Calculated properties

1. TaAl3 on Ge(111): r²SCAN with HSE06 band edges (remark: this method failed its lab check) n-type Schottky barrier 0.71 eV, p-type Schottky barrier -0.06 eV